Simulation summary

In2O3 (Ia-3) with Bi on 3.12% of the In sites (9.5×10²⁰ cm⁻³), periodic array of neutral dopants, site beside 6 O, at the undoped r2SCAN lattice, site symmetry -3, no spin-orbit coupling by TASK on r2SCAN geometries (remark: not checked against measurements; another form is close in energy, and other methods may prefer it) → calculated mean energy of the impurity band in the gap (above the valence band edge) 1.09 eV, calculated bottom of the impurity band in the gap (above the valence band edge) 0.95 eV, calculated top of the impurity band in the gap (above the valence band edge) 1.12 eV, filling of the impurity band in the gap 100 %, share on Bi of the impurity band in the gap 25 %, share on Bi's neighbors of the impurity band in the gap 61 %
diamond (Fd-3m) with 1.56% of the C atoms replaced by Te (2.8×10²¹ cm⁻³), periodic array of neutral dopants, at the undoped r2SCAN lattice, site symmetry 3m, no spin-orbit coupling by LAK on r2SCAN geometries (remark: not checked against measurements; another form is close in energy, and other methods may prefer it) → calculated mean energy of the impurity band in the gap (above the valence band edge) 3.89 eV, calculated bottom of the impurity band in the gap (above the valence band edge) 3.42 eV, calculated top of the impurity band in the gap (above the valence band edge) 4.11 eV, filling of the impurity band in the gap 100 %, share on Te of the impurity band in the gap 36 %, share on Te's neighbors of the impurity band in the gap 32 %
substitutionally Zr-doped MgZnO<sub>2</sub> (Pmc21, 6.25% of Zn sites, 1.3×10²¹ cm⁻³), ordered alloy, periodic array of neutral dopants, at the undoped r2SCAN lattice, no spin-orbit coupling by TASK on r2SCAN geometries (remark: not checked against measurements) → calculated mean energy of the impurity band in the gap (above the valence band edge) 3.31 eV, calculated bottom of the impurity band in the gap (above the valence band edge) 3.04 eV, calculated top of the impurity band in the gap (above the valence band edge) 3.37 eV, filling of the impurity band in the gap 100 %, share on Zr of the impurity band in the gap 3 %, share on Zr's neighbors of the impurity band in the gap 1 %
As-substituted ZnO (P63mc, Zn-site dopant fraction 1.39%, dopant density 5.9×10²⁰ cm⁻³), periodic array of neutral dopants, at the undoped r2SCAN lattice, site symmetry m, no spin-orbit coupling by r2SCAN meta-GGA (remark: not checked against measurements; another form is close in energy, and other methods may prefer it) → calculated mean energy of the impurity band in the gap (above the valence band edge) 0.34 eV, calculated bottom of the impurity band in the gap (above the valence band edge) 0.24 eV, calculated top of the impurity band in the gap (above the valence band edge) 0.36 eV, filling of the impurity band in the gap 100 %, share on As of the impurity band in the gap 12 %, share on As's neighbors of the impurity band in the gap 61 %
crystalline germanium (Fd-3m) with 3.4×10²⁰ cm⁻³ of titanium impurities occupying 0.781% of the lattice sites, periodic array of neutral dopants, at the undoped r2SCAN lattice, no spin-orbit coupling, conduction band edge taken at L by LAK on r2SCAN geometries (remark: not checked against measurements) → calculated mean energy of the impurity band in the gap (above the valence band edge) 0.75 eV, calculated bottom of the impurity band in the gap (above the valence band edge) 0.68 eV, calculated top of the impurity band in the gap (above the valence band edge) 0.78 eV, filling of the impurity band in the gap 0.0 %, share on Ti of the impurity band in the gap 75 %, share on Ti's neighbors of the impurity band in the gap 4 %
2H-WSe2 (P63/mmc) with Si on 2.08% of the Se sites (6.7×10²⁰ cm⁻³), bulk layered crystal, periodic array of neutral dopants, at the undoped r2SCAN+rVV10 lattice, no spin-orbit coupling by TASK on r2SCAN+rVV10 geometries (remark: not checked against measurements) → calculated mean energy of the impurity band in the gap (above the valence band edge) 0.86 eV, calculated bottom of the impurity band in the gap (above the valence band edge) 0.81 eV, calculated top of the impurity band in the gap (above the valence band edge) 0.99 eV, filling of the impurity band in the gap 0.0 %, share on Si of the impurity band in the gap 27 %, share on Si's neighbors of the impurity band in the gap 26 %
4H-SiC:Bi (P63mc, 1.56% of C sites, [Bi] = 7.6×10²⁰ cm⁻³), periodic array of neutral dopants, site beside 4 Si (hexagonal), at the undoped r2SCAN lattice, site symmetry 3m, no spin-orbit coupling by LAK on r2SCAN geometries (remark: not checked against measurements; another form is close in energy, and other methods may prefer it; its carriers are neither clearly free nor bound; the valence band edge is ill-defined) → calculated mean energy of the impurity band in the gap (above the valence band edge) 0.27 eV, calculated bottom of the impurity band in the gap (above the valence band edge) 0.00 eV, calculated top of the impurity band in the gap (above the valence band edge) 0.60 eV, filling of the impurity band in the gap 100 %, share on Bi of the impurity band in the gap 28 %, share on Bi's neighbors of the impurity band in the gap 14 %
SiGe (F-43m) with Se on 6.25% of the Ge sites (1.5×10²¹ cm⁻³), ordered alloy, periodic array of neutral dopants, at the undoped r2SCAN lattice, no spin-orbit coupling by HSE06 on r2SCAN geometries (remark: not checked against measurements; its carriers are neither clearly free nor bound) → calculated mean energy of the impurity band in the gap (above the valence band edge) 0.94 eV, calculated bottom of the impurity band in the gap (above the valence band edge) 0.49 eV, calculated top of the impurity band in the gap (above the valence band edge) 1.29 eV, filling of the impurity band in the gap 100 %, share on Se of the impurity band in the gap 12 %, share on Se's neighbors of the impurity band in the gap 32 %
GaAlAs<sub>2</sub>:C (P-4m2, [C] = 3.4×10²⁰ cm⁻³, 3.12% of Al sites), ordered alloy, periodic array of neutral dopants, at the undoped r2SCAN lattice, no spin-orbit coupling by r2SCAN meta-GGA (remark: not checked against measurements) → calculated mean energy of the impurity band in the gap (above the valence band edge) 1.15 eV, calculated bottom of the impurity band in the gap (above the valence band edge) 0.74 eV, calculated top of the impurity band in the gap (above the valence band edge) 1.26 eV, filling of the impurity band in the gap 50 %, share on C of the impurity band in the gap 20 %, share on C's neighbors of the impurity band in the gap 35 %
crystalline silicon (Fd-3m) with 7.7×10²⁰ cm⁻³ of sulfur impurities occupying 1.56% of the lattice sites, periodic array of neutral dopants, at the undoped r2SCAN lattice, no spin-orbit coupling by HSE06 on r2SCAN geometries (remark: not checked against measurements; its carriers are neither clearly free nor bound) → calculated mean energy of the impurity band in the gap (above the valence band edge) 1.02 eV, calculated bottom of the impurity band in the gap (above the valence band edge) 0.60 eV, calculated top of the impurity band in the gap (above the valence band edge) 1.16 eV, filling of the impurity band in the gap 100 %, share on S of the impurity band in the gap 15 %, share on S's neighbors of the impurity band in the gap 36 %